Computed values

According to rev-vdW-DF2//r2SCAN+rVV10, the etch step F2(g) → F (on the site's neighbour Ge and a further Ge) + F (on the site's own Ge), with the surface's Ge-Ge parted (the first reaction of F2 near the Ge-Ge back bond of (*Ge)3GeF) on H-terminated Ge(111) (one H per surface Ge atom) (1.25 nm² cell) (remark: not checked against measurements) has a product energy relative to the separated reactants of -4.48 eV.
According to RPBE//r2SCAN+rVV10, the reaction Cl* + H* → HCl(g) (recombinative desorption) at neighbouring atoms of two dimers in one row (Ge-Cl and Ge-H) on otherwise H-covered Si(001)-2×1, with its top three layers of Ge (2.36 nm² cell) (remark: not checked against measurements) has a reaction energy including product desorption of 1.63 eV, a reaction energy ΔE before by-product desorption, products adsorbed of 1.44 eV and a desorption energy of the volatile product of 0.20 eV.
According to r2SCAN+rVV10//rev-vdW-DF2, the reaction NH* → H* + N* on Mo(110) precovered with 12.5 NH per nm² (1.12 nm² cell) (remark: not checked against measurements; the layer rearranges into a higher form than its reference, and a lower one may exist) has an energy of reaction with all species adsorbed separately of -0.24 eV.
According to r2SCAN+rVV10, the reaction Ru(PhEt)(Et-chd·H)* + H2 → RuH(PhEt)(Et-chd·H)* + H* (with that H on an atom that held the fragment) on amorphous SiO<sub>2</sub> (4.1 OH/nm²) after the reaction O-H* + Ru(PhEt)(Et-chd) → O-Ru(PhEt)(Et-chd·H)* (1.45 nm² cell) (remark: not checked against measurements; a product has no bond to the surface, and might desorb; one patch of a glass that a learned potential made; other bonds change too; the precursor's own reaction is doubtful; the slab has a lower form) has a ΔE<sub>r</sub> for forming the adsorbed products from the non-interacting reactants of -0.38 eV.
According to rev-vdW-DF2//r2SCAN+rVV10, the reaction [C2H3O2]* + Ru(tmm)(CO)3 → [C2H3O2]Ru(tmm)(CO)2* + CO (Ru(tmm)(CO)3 = tricarbonyl(trimethylenemethane)ruthenium) at a full inhibitor layer of acetic acid (bound by AcOH + NH2* → C2H3O2* + NH3; 4.3 per nm²) on a-Si<sub>3</sub>N<sub>4</sub> slab terminated by NH<sub>2</sub> (4.3 nm⁻²) and NH (4.3 nm⁻²) (1.16 nm² cell) (remark: not checked against measurements; its edge-sharing tetrahedra may be unusually reactive; one patch of a glass that a learned potential made; the slab has a lower form) has a ΔE<sub>r</sub> for forming the adsorbed products from the non-interacting reactants of 0.90 eV and a net reaction energy with reactants and products at infinite separation of 1.01 eV.
According to r2SCAN+rVV10//rev-vdW-DF2, the reaction Ru(acac)(CO)2* → Ru(acac)(CO)* + CO* on Ru(0001) (acac: acetylacetonate) (remark: this method puts whole depositions too far uphill) has an energy of reaction with all species adsorbed separately of 0.18 eV.
According to RPBE//rev-vdW-DF2, the reaction SiF* + H* → HF* + Si* on Ni-terminated δ-Ni2Si(100) (axes b < a < c) (remark: not checked against measurements; the surface itself rearranges) has an energy of reaction with all species adsorbed separately of 1.30 eV.
According to r2SCAN+rVV10, the reaction O-H* + HfCp2Cl2 → O-Hf(C5H5)2Cl* + HCl (HfCp2Cl2 = dichlorobis(cyclopentadienyl)hafnium) at a full inhibitor layer of aniline (bound by aniline + OH* → C6H6N* + H2O; 4.2 per nm²), less one molecule per cell, on amorphous HfO2 with 6.7 OH per nm² (1.19 nm² cell) (remark: not checked against measurements; a surface atom is drawn up, over an unknown barrier; one patch of a glass that a learned potential made) has a net reaction energy with reactants and products at infinite separation of 1.68 eV.
At the RPBE//rev-vdW-DF2 level, CH<sub>3</sub>CCH(ads) → CH<sub>2</sub>CCH(ads) + H(ads) on the Cu(111) surface (remark: not checked against measurements) shows an energy of reaction with all species adsorbed separately of 0.92 eV.
According to r2SCAN+rVV10//rev-vdW-DF2, dissociation of adsorbed SiBrCl into SiBr* and Cl* on Si-terminated C54 TiSi<sub>2</sub>(111) (remark: not checked against measurements) has an energy of reaction with all species adsorbed separately of 0.15 eV.
At the RPBE//r2SCAN+rVV10 level, the reaction SiH(NMe2)3 → Si(NMe2)3* + H* (SiH(NMe2)3 = tris(dimethylamino)silane) on clean (110) surface of tungsten (1.13 nm² cell) (remark: not checked against measurements) shows a ΔE<sub>r</sub> for forming the adsorbed products from the non-interacting reactants of -0.99 eV.
At the r2SCAN+rVV10 level, the reaction OH* + BuSH → SBu* + H2O (BuSH = butanethiol) on OH-terminated amorphous TiO<sub>2</sub> (4.1 OH nm⁻²) (1.46 nm² cell) (remark: not checked against measurements; one patch of a glass that a learned potential made) shows a ΔE<sub>r</sub> for forming the adsorbed products from the non-interacting reactants of -0.81 eV, a net reaction energy with reactants and products at infinite separation of -0.07 eV and a ΔE<sub>des</sub> (gaseous product) of 0.74 eV.
According to optB88-vdW//rev-vdW-DF2, cyclo[C(CH<sub>3</sub>)N(CH<sub>3</sub>)SiHN(CH<sub>3</sub>)]* → cyclo[C(CH<sub>3</sub>)N(CH<sub>3</sub>)SiN(CH<sub>3</sub>)]* + H* on Ir(111) (remark: not checked against measurements) has an energy of reaction with all species adsorbed separately of 0.30 eV.
According to optB88-vdW//rev-vdW-DF2, the reaction RhO(EtCp)* → Rh(EtCp)* + O* on Rh(211) (remark: this method puts whole depositions too far uphill; a bond is so stretched that an adsorbate may be little more than its pieces) has an energy of reaction with all species adsorbed separately of -0.05 eV.
At the r2SCAN+rVV10//rev-vdW-DF2 level, PH_ads → H_ads + P_ads on RhAl(110), Al/Rh-terminated (remark: not checked against measurements) shows an energy of reaction with all species adsorbed separately of -0.31 eV.
At the optB88-vdW//rev-vdW-DF2 level, the reaction ScCp2* + AlH(CH3)2Cl* → ScHCp2* + Al(CH3)2Cl* on Al/Sc-terminated Al3Sc(111) (remark: this method puts whole depositions too far uphill) shows an energy of reaction with all species adsorbed separately of -0.18 eV.
At the optB88-vdW//rev-vdW-DF2 level, the reaction Al(N(CH3)2)2(dmap)* → Al(N(CH3)2)(dmap)* + N(CH3)2* on Al/Ni-terminated NiAl(110) (dmap: 1-dimethylamino-2-propoxide) (remark: this method puts whole depositions too far uphill) shows an energy of reaction with all species adsorbed separately of 0.20 eV.
At the optB88-vdW//rev-vdW-DF2 level, the reaction Al(iPr-amd)* → Al* + iPr-amd* on Al-terminated θ-CuAl2(001) (iPr-amd: N,N'-diisopropylacetamidinate) (remark: this method puts whole depositions too far uphill) shows an energy of reaction with all species adsorbed separately of -0.37 eV.
At the r2SCAN+rVV10//rev-vdW-DF2 level, CHOH* → CH* + OH* on Si-terminated tetragonal WSi<sub>2</sub>(112) (remark: not checked against measurements; the surface itself rearranges) shows an energy of reaction with all species adsorbed separately of -2.10 eV.
According to rev-vdW-DF2, the reaction SiBrCH3* → SiCH3* + Br* on Si-terminated TiSi(210) (axes b < c < a) (remark: not checked against measurements) has an energy of reaction with all species adsorbed separately of 0.14 eV.
At the RPBE//rev-vdW-DF2 level, SiHCl(ads) → SiH(ads) + Cl(ads) on Si-terminated NiSi<sub>2</sub>(111) (remark: not checked against measurements) shows an energy of reaction with all species adsorbed separately of -0.20 eV.
According to r2SCAN+rVV10, the reaction Si-Si + H2O → Si-OH + H-Si of one molecule with one Si-Si bond in Si<sub>40</sub>O<sub>70</sub> model of amorphous SiOₓ with x = 1.75 (at one 2.29 Å bond picked for a low transition state and as typical, with the attacked Si bonded to 3 O and 1 Si, and the leaving Si to 3 O and 1 Si at angles of 100°, 109° and 120° to the bond) (remark: this method missed its lab check on reaction energies; the glass is a bond-switching model) has a reaction energy ΔE referenced to the isolated molecule and the bare glass, negative if favorable of 0.12 eV.
According to r2SCAN+rVV10//rev-vdW-DF2, SiCl<sub>2</sub>I<sub>2</sub>* → SiCl<sub>2</sub>I* + I* on the Mo/Si-terminated (110) surface of tetragonal MoSi<sub>2</sub> (remark: not checked against measurements) has an energy of reaction with all species adsorbed separately of -0.62 eV.
According to optB88-vdW//rev-vdW-DF2, the reaction Ti(CH3)(NH3)Cp2* → Ti(CH3)(NH2)Cp2* + H* on N/Ti-terminated TiN(100) (remark: this method puts whole depositions too far uphill) has an energy of reaction with all species adsorbed separately of -0.32 eV.
According to HSE06-D3(BJ)//r2SCAN+rVV10, the reaction Cl* + H* → HCl(g) (recombinative desorption) at the two atoms of one dimer (Ge-Cl and Ge-H) on (001)-(2×1) surface of Ge<sub>0.875</sub>Sn<sub>0.125</sub> strained to germanium (−1.9%), hydrogen-terminated away from the reaction site (2.56 nm² cell) (remark: not checked against measurements; one random arrangement of the alloy) has a reaction energy including product desorption of 1.94 eV, a reaction energy ΔE before by-product desorption, products adsorbed of 1.70 eV and a desorption energy of the volatile product of 0.25 eV.
According to optB88-vdW//r2SCAN+rVV10, the reaction Si-H* + PH2(tBu) → Si-PH(tBu)* + H2 (PH2(tBu) = (tert-butyl)phosphine) on Si(100)-(2×1) with H-Si-Si-H surface dimers (one H per dimer atom) (1.18 nm² cell) (remark: not checked against measurements; the gaseous product is hardly bound there) has a ΔE<sub>r</sub> for forming the adsorbed products from the non-interacting reactants of -0.16 eV.
According to rev-vdW-DF2//r2SCAN+rVV10, the etch step *Zr + *OH + HBr(g) → *Zr-Br + H2O(g) (HBr turning OH into H2O) on hydroxylated monoclinic ZrO2(-111), with 2.3 terminal OH, 2.3 bridging OH and 2.3 H2O per nm² (1.33 nm² cell) (remark: not checked against measurements) has a reaction energy ΔE<sub>r</sub> (free reactants → free products) of -0.48 eV, a reaction energy from separated reactants to adsorbed products of -1.53 eV and an E<sub>des</sub> of the gaseous product of 1.05 eV.
According to optB88-vdW//rev-vdW-DF2, the reaction Ta(N(CH3)2)4* → Ta(N(CH3)2)3* + N(CH3)2* on N-terminated ε-TaN(10-11) (remark: this method puts whole depositions too far uphill) has an energy of reaction with all species adsorbed separately of -1.57 eV.
At the r2SCAN+rVV10 level, the reaction O-[C4H12NSi]* + MoOCl4 → O-MoOCl3* + [C4H12NSi]Cl at a full inhibitor layer of bis(dimethylamino)dimethylsilane (bound by SiMe2(NMe2)2 + H* → SiC4H12N* + C2H7N; 1.8 per nm²), less one molecule per cell, on OH-terminated amorphous Al<sub>2</sub>O<sub>3</sub> (7.2 OH nm⁻²) (1.11 nm² cell) (remark: not checked against measurements; one patch of a glass that a learned potential made; other bonds change too; the slab has a lower form) shows a ΔE<sub>r</sub> for forming the adsorbed products from the non-interacting reactants of -1.05 eV and a net reaction energy with reactants and products at infinite separation of -0.24 eV.
According to optB88-vdW//rev-vdW-DF2, the reaction CNH* → CN* + H* on Co/Si-terminated CoSi(100) (remark: not checked against measurements) has an energy of reaction with all species adsorbed separately of 0.38 eV.
At the rev-vdW-DF2 on r2SCAN+rVV10 geometries level, the reaction Si-Si + H2O → Si-OH + H-Si of one molecule with one Si-Si bond in amorphous silicon nitride with excess silicon and 13 at.% incorporated H (SiN:H, simulated as Si<sub>52</sub>N<sub>56</sub>H<sub>16</sub>) (at one 2.26 Å bond picked for a low transition state, with the attacked Si bonded to 3 N and 1 Si, and the leaving Si to 3 N and 1 Si at angles of 96°, 109° and 122° to the bond) (remark: the same calculation in r2SCAN+rVV10 missed its lab check on reaction energies; the glass is a bond-switching model) shows a reaction energy ΔE referenced to the isolated molecule and the bare glass, negative if favorable of -1.09 eV.
At the RPBE//rev-vdW-DF2 level, Al(C<sub>2</sub>H<sub>5</sub>)Br* → AlBr* + C<sub>2</sub>H<sub>5</sub>* on the Al-terminated γ-TiAl (110) surface (remark: this method puts whole depositions too far uphill) shows an energy of reaction with all species adsorbed separately of 0.27 eV.